First-principles data

SCAN predicts that In2Ga2BAs5 (#160) has a density of states N(E) averaged over approximately EF ± 0.4 eV of 0.043 states/eV per atom. r2SCAN+rVV10 predicts that full-Heusler MnFe2Si has a density of states N(E) averaged over approximately EF ± 0.4 eV of 0.729 states/eV per atom, a spin polarization P close to the Fermi level of 93.38 % and a largest single-site spin moment (m_max) of 2.832 μB. MS1 predicts that Y6Ga2O (#225) has a density of states N(E) averaged over approximately EF ± 0.4 eV of 0.866 states/eV per atom. r2SCAN+D3(BJ) gives silicon substituting for antimony in AuInSb (#216) (site fraction 1/8) (remark: doubtful) a density of states N(E) averaged over approximately EF ± 0.4 eV of 0.464 states/eV per atom. DFT-LDA gives a neutral scandium monovacancy in Sc2Co3Pt (#166) (supercell of 24 atoms) a density of states N(E) averaged over approximately EF ± 0.4 eV of 1.176 states/eV per atom, a spin polarization P close to the Fermi level of -29.55 %, a total magnetic moment per cell of 8.405 μB and a largest single-site spin moment (m_max) of 0.882 μB. r2SCAN-L gives lead substituting for scandium in AlB2-type scandium diboride (12.5% Pb substitution) a density of states N(E) averaged over approximately EF ± 0.4 eV of 0.313 states/eV per atom. HSE12s predicts that TiCuAl4 (#139) has a density of states N(E) averaged over approximately EF ± 0.4 eV of 0.562 states/eV per atom. r2SCAN+rVV10 predicts that iridium substituting for platinum in L12-ordered CrPt3 (site fraction 1/24) (remark: doubtful) has a density of states N(E) averaged over approximately EF ± 0.4 eV of 1.068 states/eV per atom, a spin polarization P close to the Fermi level of 49.02 %, a total magnetic moment per cell of 22.77 μB and a largest single-site spin moment (m_max) of 3.156 μB. r²SCAN gives copper substituting for cobalt in Co2NiGa3 (#123) (site fraction 1/8) a density of states N(E) averaged over approximately EF ± 0.4 eV of 0.512 states/eV per atom. HSE predicts that manganese substituting for chromium in YCr2O6 (#162) (site fraction 1/6) has a density of states N(E) averaged over approximately EF ± 0.4 eV of 0.113 states/eV per atom, a spin polarization P close to the Fermi level of 100 %, a total magnetic moment per cell of 10 μB and a largest single-site spin moment (m_max) of 2.728 μB. TM gives LaRhNiP2 (#67) a density of states N(E) averaged over approximately EF ± 0.4 eV of 0.499 states/eV per atom. HSE predicts that Nb2Fe3Al (#194) has a density of states N(E) averaged over approximately EF ± 0.4 eV of 0.664 states/eV per atom, a spin polarization P close to the Fermi level of 25.84 % and a largest single-site spin moment (m_max) of 2.975 μB.